First-principles data

O + Nb system (two neutral atoms in free space), lowest-lying state found, measured from the free-atom dissociation limit; scalar-relativistic Hartree-Fock (remark: not checked against measurements); interaction energy (0.15 Å apart) 10774.1 eV; interaction energy (0.2 Å apart) 6345.3 eV; interaction energy (0.25 Å apart) 4010.9 eV; interaction energy (0.3 Å apart) 2629.2 eV; interaction energy (0.35 Å apart) 1787.2 eV; interaction energy (0.4 Å apart) 1258.8 eV